Calculated properties

With r2SCAN+rVV10, we obtain for the (111) surface of CaBi4O9 (P2/c) an E_vac − E_VBM of 6.68 eV. Calculations on thortveitite-type Ge2O7Sc2 with r2SCAN+rVV10 yield a computed band-gap energy of 5.11 eV. With r2SCAN+rVV10, we obtain for the ordered In1.5Ga0.5O3 (12-32) surface (R-3, #148) a surface energy γ of 1.61 J/m^2. With r2SCAN+rVV10, we obtain for AlCrMgS4 (Imma, #74) a compression modulus of 90 GPa.